DFT results

ScTlSe2 (scandium thallium selenide) [R-3m, no. 166] (ε = -3.6% along [0001], all other strain components zero) was studied in PET-OMat-S (machine-learned potential), where its energy relative to the unstrained cell equals 9.003 meV/atom and its uniaxial stress, positive in tension equals -3.102 GPa.

hexagonal-diamond Ge [P63/mmc] (+2.4% biaxial strain in the (0001) plane) was studied in GFN1-xTB (tight binding), where its energy relative to the unstrained cell equals 11.86 meV/atom and its mean in-plane stress, positive in tension equals 3.049 GPa.

Within PET-OMAD-S (machine-learned potential), Sn2GeSi3N8 [Pm, no. 6] (sheared by +0.75% between the [010] and [100] axes) is found to have an energy relative to the unstrained cell of 0.117 meV/atom and a shear stress of 0.366 GPa.

Within PET-OMAD-S (machine-learned potential), CoNi2Si6 (cobalt nickel silicide) [I4/mmm, no. 139] (sheared by +4.5% between the [001] and [100] axes) is found to have an energy relative to the unstrained cell of 6.964 meV/atom and a shear stress of 3.868 GPa.

Within GFN1-xTB (tight binding), Co3NiSi8 (cobalt nickel silicide) [C2/m, no. 12] ((001) in-plane biaxial strain of +1%) is found to have an energy relative to the unstrained cell of 1.379 meV/atom and a mean in-plane stress, positive in tension of 1.539 GPa.

Within LDA, rhombohedral LiNbO3 [R3c, no. 161] ((10-10) in-plane biaxial strain of -1%) is found to have an energy relative to the unstrained cell of 1.746 meV/atom and a mean in-plane stress, positive in tension of -2.788 GPa.

Within MACE-MPA-0 (machine-learned potential), W2MoO9 (tungsten molybdenum oxide) [Cmmm, no. 65] ((001) in-plane biaxial strain of -0.5%) is found to have an energy relative to the unstrained cell of 1.007 meV/atom and a mean in-plane stress, positive in tension of -2.086 GPa.

Within rigid-ion Morse (force field), Ba2ZrTiO6 (barium zirconium titanium oxide) [P4/mmm, no. 123] (ε_[110] = -1%, uniaxial) is found to have an energy relative to the unstrained cell of 1.082 meV/atom and a uniaxial stress, positive in tension of -2.512 GPa.